First-principles data

Q: What does DFT (PBEsol) give for Sr2Mg2ZnHg3Si4 (Cm)?
A: The E_f is -0.24 eV/atom.

Task: estimate the r2SCAN meta-GGA result for Co3AuAl4 (P3m1).
Answer: theoretical band gap 0.00 eV

Q: What does rev-vdW-DF2 give for C6N4 (P21/c) (+1.6% biaxial strain in the (010) plane)?
A: The E(ε) − E(0) is 0.048 meV per atom and the direction-averaged in-plane stress σip (positive for tension) is 0.263 GPa.

Q: What does DFT (PBEsol) give for Al3In3Se2S4 (P1) (remark: without LO-TO splitting)?
A: The highest phonon wavenumber at q = 0 (without LO–TO splitting) is 398 cm⁻¹.

Q: What does TM give for AgAu2InSn2 (P-4m2)?
A: The atomic volume is 22.6 A^3/atom.

Q: What does DFT (PBEsol) give for PbHgSeTe (P3m1)?
A: The atomic volume is 35.7 A^3/atom.

Q: What does EAM (force field) give for FeCo10Ni (Pmm2) (at 10 GPa)?
A: The atomic volume is 10.6 A^3/atom.

Task: estimate the r2SCAN meta-GGA result for Nb5Se4 (I4/m) (+2.25% shear strain between [001] and [100]).
Answer: nearest-neighbor distance averaged over all atoms 2.640 Å, shortest center-to-vertex distance in the Nb coordination polyhedron 2.613 Å and longest Nb bond length in the first coordination shell 2.899 Å

Task: estimate the rev-vdW-DF2 result for SrGa4Ge3 (P4/mmm).
Answer: density of states within about 0.2 eV of the Fermi energy 0.461 states/eV per atom

Q: What does PET-OMat-S (machine-learned potential) give for BiSb3Te6 (C2/c)?
A: The E_f is -0.02 eV/atom.

Task: estimate the r²SCANh result for WInO4 (P-3m1).
Answer: theoretical band gap 5.14 eV

Q: What does PET-OMat-S (machine-learned potential) give for WMoIr2Ni4 (Amm2)?
A: The Voigt–Reuss–Hill shear modulus is 109.2 GPa, the Young's modulus E in the Hill approximation is 288.2 GPa, the Poisson's ratio (Voigt–Reuss–Hill average) is 0.319, the isotropic aggregate VP is 5.351 km/s, the transverse elastic wave velocity in the polycrystal is 2.757 km/s and the Debye characteristic temperature from elastic data is 391.1 K.

Task: estimate the DFT (PBEsol) result for Ag4AlGa3Te8 (P1).
Answer: E_f -0.20 eV/atom

Task: estimate the MACE-MPA-0 (machine-learned potential) result for Mn2Fe3Ni2 (I4mm) (-2% biaxial strain in the (110) plane).
Answer: atomic volume 11.0 A^3/atom

Task: estimate the DFT-LDA result for CoPd2 (Immm) (spins parallel).
Answer: net spin moment 0.88 Bohr magnetons per atom

Task: estimate the DFT-LDA result for K2NiF4-type Ca2GeO4 (I4/mmm) (+0.75% biaxial strain in the (100) plane).
Answer: directionally averaged hole effective mass (harmonic mean) 1.234 m_0